Calculated properties

## Al1 Ni1 (Pm-3m), freestanding 0.72 nm (100) film, 5 atomic layers, both faces Al-terminated
RPBE on rescaled r2SCAN geometries results
remark: this method missed its lab check on elements' work functions
work function: 3.84 eV

## S-covered RuAl(110) at a coverage of 16.0 S atoms/nm², starting from the clean surface, 1.00 nm² cell
r2SCAN+rVV10 results
remark: a rebuilt layer, which a real surface needn't reach; r2SCAN+rVV10's magnetism here may be an artefact; this method missed its lab check on level shifts
work function: 5.75 eV
change in work function from the unmodified surface: 0.92 eV

## Mo (110), bare, full inhibitor layer of acetone (bound by acetone → C3H5O* + ½ H2), 1.54 nm² cell, 4.6 molecules per nm²
r2SCAN+rVV10 results
work function: 3.22 eV

## clean Cu(110) surface after uptake of 2.8 S atoms/nm², 0.72 nm² cell
rev-vdW-DF2//r2SCAN+rVV10 results
remark: r2SCAN+rVV10 missed its lab check on level shifts
work function: 5.07 eV
change in work function from the unmodified surface: 0.34 eV

## an adlayer of CO on Ru(0001), 1.02 nm² cell
rev-vdW-DF2 results
work function (7.9 per nm²): 6.34 eV
mean Bader charge per adsorbate (7.9 per nm²): -0.21 e
work function (9.8 per nm²): 6.91 eV
mean Bader charge per adsorbate (9.8 per nm²): -0.28 e
work function (11.8 per nm²): 7.05 eV
mean Bader charge per adsorbate (11.8 per nm²): -0.26 e

## an adlayer of Me-amd on Rh(111), 1.57 nm² cell, Me-amd: N,N'-dimethylacetamidinate
rev-vdW-DF2 results
remark: a forced packing, past saturation
work function (4.5 per nm²): 2.83 eV
mean Bader charge per adsorbate (4.5 per nm²): -0.39 e

## CHC/CoSi2(111) adlayer system with Si termination, 1.12 nm² cell
rev-vdW-DF2 results
remark: the surface itself rearranges; at best metastable in rev-vdW-DF2; may be far too high, as forms that rebuild the surface were set aside
work function (13.5 per nm²): 3.34 eV
mean Bader charge per adsorbate (13.5 per nm²): -1.36 e

## initially bare TiN(111), ending in Ti, after replacing 3.2 N per nm² by 3 Cl each, 0.93 nm² cell
r2SCAN+rVV10 results
remark: r2SCAN+rVV10's magnetism here may be an artefact
work function: 4.13 eV
change in work function from the unmodified surface: -0.44 eV

## an adlayer of NiCp on Si-terminated NiSi2(111), 1.54 nm² cell
rev-vdW-DF2 results
remark: at best metastable in rev-vdW-DF2
work function (3.3 per nm²): 4.26 eV
mean Bader charge per adsorbate (3.3 per nm²): -0.63 e
work function (5.9 per nm²): 4.25 eV
mean Bader charge per adsorbate (5.9 per nm²): -0.34 e

## initially bare Al(110), after adsorbing 8.9 S per nm², 0.90 nm² cell
r2SCAN+rVV10 results
remark: a rebuilt layer, which a real surface needn't reach; this method missed its lab check on level shifts
work function: 4.32 eV
change in work function from the unmodified surface: 0.14 eV